1. orthorhombic Cd6HgSe3Te4 (Imm2), Sb_Te (site 1 of 4), site fraction 1/8: HSE06 theoretical E_gap (HOMO-LUMO) 0.000 eV
2. rhombohedral VMo2CrO6 (R3), W_Cr, site fraction 1/4: r²SCAN (remark: doubtful: the cell isn't fully relaxed) theoretical E_gap (HOMO-LUMO) 0.000 eV